First-principles data

crystal & system & theory & remark & result \\
\hline
diamond (carbon) & (As_C–Be_C) defect complex, charge 0, spin 1/2, about C3v symmetry & HSE06 & - & integrated spin density summed over all As sites 0.23 electrons; integrated spin density summed over all Be sites 0.13 electrons; integrated spin density summed over all C sites 0.64 electrons \\
zinc blende gallium arsenide & Mn_Ga defect, charge -1, spin 5/2, about Td symmetry & HSE06 & - & integrated spin density summed over all As sites 0.12 electrons; integrated spin density summed over all Ga sites 0.17 electrons; integrated spin density summed over all Mn sites 4.71 electrons \\
argutite (germania) & (As_Ge–Si_Ge) defect complex, charge 0, spin 1/2, about C2v symmetry & DD-PBE0 on HSE06 geometries & this charge is never the stable one & integrated spin density summed over all As sites 0.28 electrons; integrated spin density summed over all Ge sites 0.06 electrons; integrated spin density summed over all O sites 0.65 electrons; integrated spin density summed over all Si sites 0.01 electrons \\